DFT results

interstitial B at the coincidence interface of tetragonal MoSi2(110) with bcc Ta(110) (solute coverage 1 atom per 1.06 nm², 3:7 coincidence cell, 24.7° rotation, Ta strained 1.4% and -3.1%) was studied in DFT-r2SCAN (remark: not checked against measurements; an idealized interface, with no sites tried inside the Ta), where its ground-state-site segregation energy from an interstitial site in bulk MoSi2 (negative if energetically favourable) equals -2.24 eV.
Within ωB97M-V/SMD//B3LYP-D4, the aqueous cleavage of the Si-O bond of Si(OH)3-OSn(OH)3 (a cluster model of a silicate of Sn) by OH⁻ (3 further explicit waters, etchant at 1 mol/L, associative path) (remark: this method missed its lab check; the change with temperature is unreliable; the metal has fewer neighbors than in many solids, so may react far more easily than its film; the metal may hold too few waters; forms with a further bridge, which can be much lower, were left out) is found to have a Gibbs energy of activation at 80 °C taken as the largest increase from the reactants or any preceding minimum of 74.2 kJ/mol and a decadic logarithm of the Eyring–Polanyi rate per bond in s⁻¹ at 80 °C with etchant at 1 mol dm⁻³ of 1.9.
Mn incorporated on the Y sublattice in bixbyite yttrium(III) oxide (charge +1, spin 3/2, on the Y site with 6 O at a mean 2.28 Å, about S6 symmetry, nucleus: Y with 6 O at 2.24 to 2.37 Å, 3.44 Å from the atom with the most spin, mean of 6 alike) was studied in r²SCAN on HSE06 geometries, where its ∫(ρ↑ − ρ↓) dV over the atom's Voronoi cell equals 0.003 electrons.
Within r²SCAN + Landauer transport, P_Co substitutional defect at the Σ3 (112)/[1-10] symmetric tilt GB in fluorite CoSi2 (solute coverage 2.89 atoms/nm²) (remark: this method missed its lab check on pure metals' clean boundaries; the solute changed the boundary's structure; may not be converged) is found to have an added area-specific resistance vs. the undoped boundary of 0.4 fΩ m², an area-specific resistance of 2.10 fΩ m², a mean electron reflection probability of 63.1 % and a Landauer conductance per unit area of 0.2997 ×10¹⁵ S/m².
Within r²SCAN+rVV10, the reaction Si-OH + HBr → Si-Br + H2O of one molecule with one Si-OH bond in amorphous SiO2 with one OH group to six Si (modelled as Si36O75H6) (at one 1.62 Å bond picked for a low transition state, with the attacked Si bonded to 4 O, and the leaving O to 1 H and 1 Si at an angle of 124° to the bond, at the transition state) (remark: the glass is a bond-switching model) is found to have an imaginary-mode wavenumber with the rest of the host held rigid of 36 cm^-1, a Si(attacked)–O(leaving) distance of 1.78 Å, a separation between the Si under attack and the incoming molecule's Br of 2.75 Å, a separation between the incoming molecule's Br and the transferred H of 2.11 Å and an O···H distance (leaving atom to transferred atom) of 1.00 Å.
Within PBEsol on HSE06 geometries, Mo on Al's site in wurtzite AlN (P63mc) (charge +1, spin 1, about C3v symmetry, nucleus: Al with 4 N at 1.87 to 1.91 Å, 3.18 Å from the atom with the most spin, mean of 6 alike) is found to have a ²⁷Al quadrupolar coupling constant of 3.61 MHz and a ∫(ρ↑ − ρ↓) dV over the atom's Voronoi cell of 0.011 electrons.
The recoil ejection of MoO4 from the surface of monolayer of MoS2, then modified (S replaced by 2 O: 11.5 per nm²) (kick along the outward normal to the group MoO4 as a whole with ligands that it shared with its neighbours, which has 2 Mo-O and 3 O-Mo bonds to the surface and whose Mo lies 1.85 Å below the highest atom, 1.40 nm² cell at 0 K, one trajectory after a recoil of 24.06 eV, the departing fragment being the kicked atoms with any ligands that hung on them, less any that have broken away) was studied in r²SCAN molecular dynamics, where its perpendicular kinetic energy of the ejecting fragment, t = 190.41 fs equals 3.32 eV and its perpendicular kinetic energy of the ejecting fragment, t = 215.84 fs equals 2.68 eV.
An O atom (bonded to 3 In and 1 Ga; 3.26 Å from the defect) at an O vacancy with one H 2.2 Å away (charge -1; as H on metal; the missing O was bonded to 2 In and 1 Zn; the metals nearest to the vacant site are In at 1.6 Å, Zn at 1.7 Å, In at 2.4 Å, Ga at 3.3 Å and In at 3.5 Å) in amorphous multicomponent oxide with In, Ga and Zn cations in a mole ratio of 3:1:1 was studied in DFT-r2SCAN (remark: such values missed their lab check; a learned potential made the glass; it may ionize in a larger cell; metals trap two of the electrons, and in HSE06 such forms are almost never as stable as charge +1), where its C_Q(¹⁷O) equals -2.09 MHz and its electric field gradient asymmetry parameter equals 0.77.